## ZrP₂O₆F₂ (P3̄), neutral phosphorus vacancy (VP), supercell size: 33 atoms
r2SCAN+D3(BJ) results
maximum site-projected spin moment: 1.295 μ_B

## titanium monotelluride (Pnma), chlorine-on-tellurium substitution (ClTe), 1 of 16 replaced
r²SCAN results
ΔE_sub: -0.10 eV

## ZnTe (R-3m), neutral Te vacancy, 28-atom cell
DFT-LDA results
calculated largest eigenvalue gap in the neighborhood of the Fermi level: 0.934 eV
calculated energy gap between occupied and unoccupied states: 0.934 eV
measured: undoped ZnTe (phase not stated): band gap = 2.37 eV (80 K, direct)

## Nb₃TiC₂Ge₂ (P3m1), (112̄0) facet, 6.3 Å thick film
GGA-PBEsol results
calculated Eg: 0.00 eV

## ordered Cd₀.₂₅Zn₀.₇₅S₀.₆₂₅Te₀.₃₇₅ (P3m1), aluminum-on-zinc substitution (AlZn) (site 5 of 6), 1 of 18 replaced
GGA-PBEsol results
calculated energy gap between occupied and unoccupied states: 0.000 eV

## YNi₃AlB (P6/mmm), neutral yttrium vacancy (VY) (next to 6 Al, 12 Ni and 2 Y), supercell size: 36 atoms
GGA-PBEsol results
average DOS within approximately ±0.4 eV of the Fermi level: 0.519 states/eV per atom

## ordered Pb₄CdSe₀.₅S₂.₅Te₂ (Cm)
HSE12 results
remark: doubtful: the cells may differ in a second way, such as a distortion that only some of them made, so their differences needn't come from the stated change
calculated Eg: 1.29 eV

## YAgS₂ (P3m1), (112̄0) facet, 6.0 Å thick film
HISS results
electron affinity χ: 2.42 eV

## ZrPd₂Si₂ (Cmc2₁), neutral palladium on the silicon site (PdSi) (5-fold site), supercell size: 30 atoms
GGA-PBEsol results
average DOS within approximately ±0.4 eV of the Fermi level: 0.472 states/eV per atom

## Ni₂CuAl₂ (P3m1)
GGA-PBEsol results
bulk modulus B: 147 GPa

## Mg₄RhCu (I422), (100) facet, 9.5 Å thick film
rMS-RPBEl results
vacuum work function: 3.30 eV

## spinel GeCu₂O₄ (I4₁/amd), gallium-on-germanium substitution (GaGe), 1 of 4 replaced
r²SCAN results
remark: doubtful
total spin moment ms of the cell: 0.001 μ_B
maximum site-projected spin moment: 0.610 μ_B

## Sr₂AgAl (P2₁/m), (010) facet, 11.6 Å thick film
HSE results
calculated Eg: 0.00 eV

## La₅TlSeS₃ (Cm)
r²SCAN results
average DOS within approximately ±0.4 eV of the Fermi level: 0.457 states/eV per atom
mixing energy relative to La₅TlSe₄ and La₅TlS₄ in the I4/m structure: 4.705 meV atom⁻¹

## germanium disulfide (Fdd2)
DD-PBE0 results
calculated largest eigenvalue gap in the neighborhood of the Fermi level: 4.249 eV
calculated energy gap between occupied and unoccupied states: 4.249 eV
measured: GeS2 (phase not stated): band gap = 3.4 eV

## RbAuSeS2 (C2/c), (100) surface, 12.1 Å film
revTPSS results
remark: doubtful: it includes the strain energy of another functional's geometry
surface energy per unit area: 0.09 J/m²

## Fe₆BSi₂ (P6̄2m)
r²SCAN results
enthalpy of formation: -0.27 eV/atom

## LaPdBi₂ (P4/nmm), (100) facet, 9.3 Å thick film
GGA-PBEsol results
calculated Eg: 0.00 eV

## Mg2ZnN2 (I4/mmm), (100) surface, 9.4 Å film
LAK results
vacuum work function: 3.53 eV

## CsIF (I4/mmm), (110) facet, 6.2 Å thick film
PBEsol+D3 results
electron affinity χ: 2.89 eV

## TiPtSi₂ (Pmn2₁)
GGA-PBEsol results
average DOS within approximately ±0.2 eV of the Fermi level: 0.426 states/eV per atom

## HfTaS2Se2 (C2/m), sheet, 4 layers
HISS results
average DOS within approximately ±0.2 eV of the Fermi level: 0.328 states/eV per atom

## Nb₅BGe₃ (P6₃/mcm), antimony-on-germanium substitution (SbGe), x_Sb = 8.33%
r2SCAN+D3(BJ)-ATM+SOC results
average DOS within approximately ±0.4 eV of the Fermi level: 0.475 states/eV per atom

## Sc₃Ga (Pm3̄m), neutral gallium vacancy (VGa), supercell size: 32 atoms
HSE results
average DOS within approximately ±0.4 eV of the Fermi level: 1.182 states/eV per atom